First-principles data

PET-OMat-S (machine-learned potential) gives SrCaZn4P4 in C2/m a shear sound speed (polycrystalline) of 3.136 km/s and a Debye temperature derived from elastic moduli of 379.8 K.

PET-MAD-S 1.6+D3(BJ) (machine-learned potential) predicts that Cd4Zn2TeS5 in C2 has a shear sound speed (polycrystalline) of 1.976 km/s and a Debye temperature derived from elastic moduli of 228.7 K.

SevenNet-l3i5 (machine-learned potential) gives monoclinic Hf6Co3NiSi6 in Cm a shear sound speed (polycrystalline) of 2.607 km/s and a Debye temperature derived from elastic moduli of 351.1 K.

MACE-MPA-0 (machine-learned potential) predicts that Na2AlGaSi4O12 in C2 has a shear sound speed (polycrystalline) of 4.524 km/s and a Debye temperature derived from elastic moduli of 678.7 K.

DFT-PBEsol gives cubic In3GaSb4 in P-43m (remark: doubtful) a shear sound speed (polycrystalline) of 1.610 km/s and a Debye temperature derived from elastic moduli of 168.5 K.

DFT-PBE gives orthorhombic PdNiZn2 in Pmmm a shear sound speed (polycrystalline) of 2.506 km/s and a Debye temperature derived from elastic moduli of 352.8 K.

SevenNet-0 (machine-learned potential) predicts that orthorhombic MnFePtNi9 in Amm2 has a shear sound speed (polycrystalline) of 2.407 km/s and a Debye temperature derived from elastic moduli of 358.4 K.

DFT-PBEsol predicts that cubic Sc3TiN4 in Pm-3m has a shear sound speed (polycrystalline) of 6.228 km/s and a Debye temperature derived from elastic moduli of 930.3 K.

PET-OMAD-S (machine-learned potential) predicts that Mg2Cd2Se3S in Cm has a shear sound speed (polycrystalline) of 1.786 km/s and a Debye temperature derived from elastic moduli of 201.8 K.

MACE-MPA-0 (machine-learned potential) predicts that cubic Cr3Mo in Fm-3m has a shear sound speed (polycrystalline) of 3.706 km/s and a Debye temperature derived from elastic moduli of 525.6 K.

GFN1-xTB (tight binding) gives monoclinic In3AsP2 in Cc a shear sound speed (polycrystalline) of 2.081 km/s and a Debye temperature derived from elastic moduli of 232.1 K.

PET-OMat-S (machine-learned potential) gives triclinic Al3In2BN6 in P1 a shear sound speed (polycrystalline) of 4.660 km/s and a Debye temperature derived from elastic moduli of 690.0 K.

PET-MAD-S 1.6 (machine-learned potential) predicts that La3Pt3In2Ga in Amm2 has a shear sound speed (polycrystalline) of 1.846 km/s and a Debye temperature derived from elastic moduli of 215.5 K.

PET-OMat-S (machine-learned potential) predicts that trigonal Ta2Nb3Mo in P-3m1 has a shear sound speed (polycrystalline) of 1.454 km/s and a Debye temperature derived from elastic moduli of 188.6 K.

DFT-PBE predicts that orthorhombic MgCd2ZnS4 in Amm2 has a shear sound speed (polycrystalline) of 2.042 km/s and a Debye temperature derived from elastic moduli of 234.6 K.

MACE-MPA-0 (machine-learned potential) gives monoclinic K12C2TeSe in P2/m a shear sound speed (polycrystalline) of 1.465 km/s and a Debye temperature derived from elastic moduli of 134.6 K.

PET-OMat-S (machine-learned potential) gives orthorhombic Nb4W8TaMo in Amm2 a shear sound speed (polycrystalline) of 2.433 km/s and a Debye temperature derived from elastic moduli of 317.5 K.

PET-MAD-S 1.6+D3(BJ) (machine-learned potential) gives trigonal MgSnPbBr6 in P312 a shear sound speed (polycrystalline) of 1.609 km/s and a Debye temperature derived from elastic moduli of 170.0 K.

MACE-MPA-0 (machine-learned potential) gives triclinic HfGeSi2N4O2 in P1 a shear sound speed (polycrystalline) of 3.134 km/s and a Debye temperature derived from elastic moduli of 430.2 K.

PET-OMat-S (machine-learned potential) gives monoclinic CsGeBrCl2 in Cm a shear sound speed (polycrystalline) of 1.245 km/s and a Debye temperature derived from elastic moduli of 125.0 K.

PET-OMAD-S (machine-learned potential) predicts that trigonal Cu6BrCl5 in P31m has a shear sound speed (polycrystalline) of 1.390 km/s and a Debye temperature derived from elastic moduli of 176.2 K.

MACE-MPA-0+D3(BJ) (machine-learned potential) predicts that rhombohedral Zn2HfGeO6 in R3 has a shear sound speed (polycrystalline) of 3.462 km/s and a Debye temperature derived from elastic moduli of 522.2 K.

PET-OMat-S (machine-learned potential) predicts that monoclinic Pd3Ir2PtGe3 in Pm has a shear sound speed (polycrystalline) of 1.769 km/s and a Debye temperature derived from elastic moduli of 238.9 K.

Stillinger-Weber (force field) predicts that Zn3CdTe2Se2 in Cmm2 has a shear sound speed (polycrystalline) of 2.262 km/s and a Debye temperature derived from elastic moduli of 251.5 K.